[DFT (PBEsol)] Al₃CuNi₂ [P4/mmm]: formation energy = -0.54 eV/atom
[DFT (PBEsol)] Ag2CdGeTe3S [P1]: formation energy = -0.16 eV/atom
[PET-MAD-S 1.6 (machine-learned potential)] Mo₃W₂Nb₂ [C2/m]: formation energy = -0.05 eV/atom
[SOGGA] Au₂Pd₅V [I4/mmm] (remark: doubtful: it includes the strain energy of another functional's geometry): formation energy = -0.19 eV/atom
[DFT (PBEsol)] SrCuMnSe3 [Cmcm]: formation energy = -0.84 eV/atom
[vdW-DF2] RhWV₂ [P4/mmm] (remark: doubtful: it includes the strain energy of another functional's geometry): formation energy = -0.13 eV/atom
[rVV10] AlAu [Pnma]: formation energy = -0.36 eV/atom [observed: AlAu (β): formation enthalpy = -77.4 kJ/mol]
[hybrid DFT (HSE06)] Li8O2BrCl3 [Amm2]: formation energy = -1.88 eV/atom
[rev-vdW-DF2] Ba2Cu4Zn5 [C2/m] (remark: doubtful: it includes the strain energy of another functional's geometry): formation energy = -0.11 eV/atom
[DFT (r2SCAN)] Zr₄CN [I4₁md]: formation energy = -1.07 eV/atom
[rev-vdW-DF2] Pt₃TeSe₃S₂ [Cm]: formation energy = -0.38 eV/atom
[DFT (PBEsol)] In2AsSb [I-42d]: formation energy = -0.13 eV/atom